{"compound": "TaWMoP3", "space_group": "P3m1", "method": "PET-OMat-S (machine-learned potential)", "formation energy [eV per atom]": -0.66}
{"compound": "Co-Cu-Al compound Co₂Cu₂Al", "space_group": "#139", "system": "(001) facet, d_slab = 7.3 Å", "method": "EAM (force field)", "surface energy [J/m²]": 1.57}
{"compound": "Sn₂GeSeTe₂", "space_group": "#156", "system": "(112̄0) facet, d_slab = 6.5 Å", "method": "HSE06 hybrid DFT", "theoretical band gap [eV]": 0.91}
{"compound": "MgCuAs (magnesium copper arsenide)", "space_group": "#129", "system": "(001) facet, d_slab = 6.3 Å", "method": "DFT-LDA", "remark": "doubtful: it includes the strain energy of another functional's geometry", "surface energy [J/m²]": 0.75}
{"compound": "Be-Ni-Al compound BeNi₃Al₂", "system": "(010)-oriented film, approx. thickness: 12 Å, orientation: {110} (parent cubic basis)", "method": "DFT (PBE)", "lattice constant a [Å]": 2.771, "lattice constant b [Å]": 4.017, "mean distance to the nearest neighbour [Å]": 2.351, "height between the outermost atoms [Å]": 10.19}
{"compound": "calcite-type indium orthoborate", "system": "neutral O vacancy defect (Vac_O), 40-atom supercell, referenced to the pure elements", "method": "DFT-LDA", "remark": "doubtful: it includes the strain energy of another functional's geometry", "formation energy [eV]": 6.14}
{"compound": "zinc germanium nitride", "space_group": "#166", "system": "neutral interstitial O (Oᵢ), 28-atom supercell, referenced to the pure elements", "method": "DFT (PBE)", "formation energy [eV]": 0.05}
{"compound": "CoAuSi₂ (cobalt gold silicide)", "space_group": "#31", "system": "neutral Si-on-Au antisite defect (Si_Au), 32-atom supercell, referenced to the pure elements", "method": "DFT (PBEsol)", "formation energy [eV]": 0.50}
{"compound": "cubic Ti₃Sb", "system": "Pb replacing Sb (Pb_Sb), 1 in every 8 substituted", "method": "DFT (PBEsol)", "lattice constant a [Å]": 5.161, "mean distance from the doped site to its 12 nearest neighbours [Å]": 2.930, "change in volume per atom [%]": 0.567}
{"compound": "Hf₂SnPbSi₄O₁₆", "space_group": "#44", "method": "SevenNet-l3i5 (machine-learned potential)", "bulk modulus [GPa]": 204}
{"compound": "rocksalt germanium carbide", "system": "(001) facet, d_slab = 6.5 Å", "method": "revPBE", "remark": "doubtful", "density of states within about 0.2 eV of the Fermi level [states/eV per atom]": 0.448}
{"compound": "InGaAlN₃ (indium gallium aluminum nitride)", "space_group": "#4", "system": "(001) facet, d_slab = 4.9 Å", "method": "DFT (PBEsol)", "surface energy [J/m²]": 2.07}
{"compound": "RbYS2", "space_group": "R-3m", "system": "neutral Rb vacancy, 28-atom cell, from the pure elements", "method": "MACE-MPA-0 (machine-learned potential)", "formation energy [eV]": 2.15}
{"compound": "pyrochlore yttrium zirconate", "method": "PW91", "remark": "doubtful", "hole mass (harmonic mean over directions) [m_e]": 1.261}
{"compound": "ordered Sn₀.₇₅Si₀.₂₅", "space_group": "#156", "system": "(112̄0) facet, H-terminated 8.8 Å slab", "method": "DFT (PBEsol)", "ionization energy [eV]": 4.67}
{"compound": "CrF2", "space_group": "P21/c", "system": "(001) surface, 4.7 Å film", "method": "DFT (PBE)", "work function [eV]": 4.93}
{"compound": "TiAl2", "space_group": "Cmmm", "method": "r2SCAN meta-GGA", "density of states within about 0.2 eV of the Fermi level [states/eV per atom]": 0.402}
{"compound": "thortveitite-type indium germanate", "system": "(110) facet, d_slab = 10.6 Å", "method": "DFT (PBE)", "mean distance to the nearest neighbour [Å]": 1.847, "distance between the film's outermost nuclei [Å]": 9.927, "shortest distance between two atoms [Å]": 1.759}
{"compound": "WNbO₄ (tungsten niobium oxide)", "space_group": "#65", "system": "(010) facet, d_slab = 7.0 Å", "method": "DFT (PBE)", "remark": "doubtful: it includes the strain energy of another functional's geometry", "surface energy [J/m²]": 0.90}
{"compound": "ordered Hf₀.₅Zr₀.₅C", "space_group": "#123", "system": "(110) facet, d_slab = 7.0 Å", "method": "DFT (PBEsol)", "density of states within about 0.2 eV of the Fermi level [states/eV per atom]": 0.198}
{"compound": "MgHg2S3", "space_group": "P3m1", "system": "(11-20) surface, 8.2 Å film", "method": "r2SCAN meta-GGA", "mean distance to the nearest neighbour [Å]": 2.445, "distance between the film's outermost nuclei [Å]": 6.804, "shortest distance between two atoms [Å]": 2.384}
{"compound": "Ni-Pt compound NiPt", "system": "(110)-oriented film, ~8 Å thick ({100} of the parent cubic lattice), outermost Pt replaced by Al", "method": "DFT (PBE)", "density of states within about 0.2 eV of the Fermi level [states/eV per atom]": 0.854}
{"compound": "Sb4AsTe4Br", "system": "neutral Te vacancy (site 1 of 4) in a sheet, 20-atom cell", "method": "r2SCAN meta-GGA", "remark": "doubtful", "electron affinity [eV]": 5.19}
{"compound": "PtSSe", "space_group": "#12", "system": "two-dimensional crystal, 2 ML", "method": "rev-vdW-DF2", "cleavage energy [J/m²]": 0.41}